Computed values

LaPt2Y(0 1 0) slab in Amm2, No. 38, slab thickness = 3.8 Å by r²SCAN → specific surface energy 1.10 J m⁻²
MoNbP3Ta in P3m1, No. 156, Hf_Ta, 1 of 4 replaced by LDA → density of states N(E) averaged over approximately E_F ± 0.4 eV 0.359 states/eV per atom
TaNO in I41md, (110) surface, 9.7 Å film by HSE06 → specific surface energy 1.84 J m⁻²
Al3B2Ga3P8 in R3m, No. 160, N_P (site 1 of 8), 1 of 24 replaced by SCAN+rVV10 (remark: doubtful: it includes the strain energy of another functional's geometry) → substitutional energy -0.13 eV
CdMgTe4Zn2(11-20) slab in P3m1, No. 156, slab thickness = 4.4 Å by LDA → ionization energy 5.88 eV
delta-Al3Pd2 in P-3m1, No. 164, Cu_Pd, 1 of 18 replaced by r²SCAN → density of states N(E) averaged over approximately E_F ± 0.4 eV 0.221 states/eV per atom
AlRu4Ta2Ti, (110) thin film, ca. 9 Å thick by PBEsol → work function 4.64 eV
NbRhZr2(1 1 0) slab in P4/mmm, No. 123, slab thickness = 11.6 Å by PBEsol → specific surface energy 2.02 J m⁻²